Calculated properties

Within r2SCAN with semicore states, an O atom (bonded to 1 Ga and 2 Zn at 1.79 to 1.95 Å) in amorphous InGaZnO4 (cooled at 3 K/ps) (defect-free, quenched sample 4) (remark: such values missed their lab check; a learned potential made the glass) is found to have a ¹⁷O C_Q of 3.43 MHz.